Simulation summary

We ran ωB97M-V//ωB97X-D3(BJ) on the gas-phase dissociative ionization e⁻ + HfCpH3 → HfH3⁺ + Cp + 2 e⁻ (remark: not checked against measurements) and found that its thermodynamic energy threshold E_thr at 0 K is 12.30 eV.

We ran B2GP-PLYP-D3(BJ)//ωB97X-D3(BJ) on the gas-phase dissociative ionization e⁻ + IrCp(CO)(NCMe) → IrCp(NCMe)⁺ + CO + 2 e⁻ (NCMe: acetonitrile) (remark: not checked against measurements) and found that its thermodynamic energy threshold E_thr at 0 K is 8.69 eV.

We ran PBE0-D3(BJ)//ωB97X-D3(BJ) on the gas-phase electron-impact dissociative ionization e + BO(OH) → B(OH)⁺ + O + 2e (remark: not checked against measurements) and found that its thermodynamic energy threshold E_thr at 0 K is 17.20 eV.

When the gas-phase dissociative electron attachment e⁻ + RhOF2 → RhF2⁻ + O is calculated with ωB97M-V//ωB97X-D3(BJ) (remark: not checked against measurements), the thermodynamic energy threshold E_thr at 0 K is 0.28 eV.

We ran CCSD(T)//ωB97X-D3(BJ) on the gas-phase EI fragmentation pathway IrF(NH2) + e⁻ → [IrF]⁺ + NH2 + 2e⁻ (remark: not checked against measurements; a ground state's spin is unsure) and found that its thermodynamic energy threshold E_thr at 0 K is 13.21 eV.

We ran r2SCAN-D4//ωB97X-D3(BJ) on the ionizing collision of an electron with a free SbCl4 molecule producing SbCl3 + Cl⁺ + 2e (remark: not checked against measurements) and found that its thermodynamic energy threshold E_thr at 0 K is 14.13 eV.

We ran r2SCAN-D4//ωB97X-D3(BJ) on the gas-phase reaction e + RhH(PF3)2 → PF3⁺ + RhH(PF3) + 2e (remark: not checked against measurements) and found that its thermodynamic energy threshold E_thr at 0 K is 12.71 eV.

When the gas-phase dissociative electron attachment e⁻ + TeH(SMe) → TeH + SMe⁻ is calculated with ωB97M-V//ωB97X-D3(BJ) (remark: not checked against measurements), the thermodynamic energy threshold E_thr at 0 K is 0.21 eV.

When the gas-phase ion-pair formation e⁻ + AlMe2(OtBu) → AlMe(OtBu)⁺ + CH3⁻ + e⁻ is calculated with r2SCAN-D4//ωB97X-D3(BJ) (remark: not checked against measurements), the thermodynamic energy threshold E_thr at 0 K is 9.68 eV.

We ran CCSD(T)//ωB97X-D3(BJ) on the gas-phase dissociative electron attachment e⁻ + InMe(OH)2 → In(OH)2 + CH3⁻ (remark: not checked against measurements) and found that its thermodynamic energy threshold E_thr at 0 K is 2.64 eV.

When the gas-phase dissociative electron attachment e⁻ + GeH2Et2 → GeH2Et⁻ + C2H5 is calculated with PBE0-D3(BJ)//ωB97X-D3(BJ) (remark: not checked against measurements), the thermodynamic energy threshold E_thr at 0 K is 1.68 eV.

We ran PBE0-D3(BJ)//ωB97X-D3(BJ) on the reaction ZrH2Cl(g) + e⁻ → ZrHCl⁺(g) + H⁻(g) + e⁻ (remark: not checked against measurements; a structure keeps a stray imaginary mode) and found that its thermodynamic energy threshold E_thr at 0 K is 9.46 eV.

We ran ωB97M-V//ωB97X-D3(BJ) on the gas-phase EI fragmentation pathway PH(OH) + e⁻ → [PH]⁺ + OH + 2e⁻ (remark: not checked against measurements) and found that its thermodynamic energy threshold E_thr at 0 K is 13.83 eV.

When the gas-phase ion-pair formation e⁻ + SiMe3(CH2Ph) → SiMe3⁺ + CH2Ph⁻ + e⁻ is calculated with B2GP-PLYP-D3(BJ)//ωB97X-D3(BJ) (remark: not checked against measurements), the thermodynamic energy threshold E_thr at 0 K is 8.74 eV.

When the ionizing collision of an electron with a free NiF2 molecule producing NiF + F⁺ + 2e is calculated with r2SCAN-D4//ωB97X-D3(BJ) (remark: not checked against measurements; an electronic state is unsure), the thermodynamic energy threshold E_thr at 0 K is 22.89 eV.

We ran PBE0-D3(BJ)//ωB97X-D3(BJ) on the gas-phase ion-pair formation e⁻ + Co(allyl) → Co⁺ + allyl⁻ + e⁻ (remark: not checked against measurements) and found that its thermodynamic energy threshold E_thr at 0 K is 8.95 eV.

When the gas-phase ion-pair formation e⁻ + B(tBu)Cl2 → BCl2⁻ + tBu⁺ + e⁻ is calculated with CCSD(T)//ωB97X-D3(BJ) (remark: not checked against measurements), the thermodynamic energy threshold E_thr at 0 K is 9.55 eV.

When the gas-phase ion-pair formation e⁻ + SnH3(NMe2) → SnH2(NMe2)⁺ + H⁻ + e⁻ is calculated with ωB97M-V//ωB97X-D3(BJ) (remark: not checked against measurements), the thermodynamic energy threshold E_thr at 0 K is 8.88 eV.

We ran ωB97M-V//ωB97X-D3(BJ) on the gas-phase dissociative ionization e⁻ + Zn(vinyl)2 → Zn(vinyl) + C2H3⁺ + 2 e⁻ (remark: not checked against measurements) and found that its thermodynamic energy threshold E_thr at 0 K is 11.99 eV.

When the gas-phase dissociative electron attachment e⁻ + SnMe2Br2 → SnMe2Br + Br⁻ is calculated with ωB97M-V//ωB97X-D3(BJ) (remark: not checked against measurements), the thermodynamic energy threshold E_thr at 0 K is 0.18 eV.

We ran B2GP-PLYP-D3(BJ)//ωB97X-D3(BJ) on the O-loss channel forming ReO2Br⁻ in DEA to gaseous ReO3Br (remark: not checked against measurements) and found that its thermodynamic energy threshold E_thr at 0 K is 3.85 eV.

When the gas-phase ion-pair formation e⁻ + BMeCl → BMe⁺ + Cl⁻ + e⁻ is calculated with PBE0-D3(BJ)//ωB97X-D3(BJ) (remark: not checked against measurements), the thermodynamic energy threshold E_thr at 0 K is 9.38 eV.

We ran PBE0-D3(BJ)//ωB97X-D3(BJ) on the gas-phase dissociative ionization e⁻ + MoCp(OMe) → MoCp⁺ + OCH3 + 2 e⁻ (remark: not checked against measurements) and found that its thermodynamic energy threshold E_thr at 0 K is 10.52 eV.

We ran CCSD(T)//ωB97X-D3(BJ) on the gas-phase reaction e + LaCl3(AsH3) → AsH3⁺ + LaCl3 + 2e (remark: not checked against measurements) and found that its thermodynamic energy threshold E_thr at 0 K is 10.25 eV.

When the polar dissociation of an isolated OCH2CF3 molecule to CF3⁻ and HCHO⁺ by electron impact (parent molecule: 2,2,2-trifluoroethoxyl radical) is calculated with r2SCAN-D4//ωB97X-D3(BJ) (remark: not checked against measurements), the thermodynamic energy threshold E_thr at 0 K is 9.95 eV.

We ran B2GP-PLYP-D3(BJ)//ωB97X-D3(BJ) on the Cl-loss channel forming TiI⁻ in DEA to gaseous TiClI (remark: not checked against measurements) and found that its thermodynamic energy threshold E_thr at 0 K is 3.77 eV.

When the gas-phase ion-pair formation e⁻ + IrCl3(NH2) → IrCl2(NH2)⁺ + Cl⁻ + e⁻ is calculated with CCSD(T)//ωB97X-D3(BJ) (remark: not checked against measurements), the thermodynamic energy threshold E_thr at 0 K is 7.42 eV.

When dissociative electron attachment to gas-phase CuI producing Cu⁻ and I is calculated with CCSD(T)//ωB97X-D3(BJ) (remark: not checked against measurements; includes a large, rough spin-orbit shift), the thermodynamic energy threshold E_thr at 0 K is 1.55 eV.

We ran r2SCAN-D4//ωB97X-D3(BJ) on the gas-phase dissociative ionization e⁻ + SiHBr2 → SiBr2⁺ + H + 2 e⁻ (remark: not checked against measurements) and found that its thermodynamic energy threshold E_thr at 0 K is 11.21 eV.

When the gas-phase DEA channel Rh(CO) + e⁻ → Rh⁻ + CO is calculated with PBE0-D3(BJ)//ωB97X-D3(BJ) (remark: not checked against measurements; an atom's spin-orbit lowering may be too small), the thermodynamic energy threshold E_thr at 0 K is 1.28 eV.

We ran r2SCAN-D4//ωB97X-D3(BJ) on the gas-phase EI fragmentation pathway RuI2(CO)2 + e⁻ → [RuI2(CO)]⁺ + CO + 2e⁻ (remark: not checked against measurements; a ground state's spin is unsure) and found that its thermodynamic energy threshold E_thr at 0 K is 10.53 eV.

When the gas-phase dissociative ionization e⁻ + BH2(tBu) → BH(tBu)⁺ (rearranged) + H + 2 e⁻ is calculated with ωB97M-V//ωB97X-D3(BJ) (remark: not checked against measurements), the thermodynamic energy threshold E_thr at 0 K is 10.17 eV.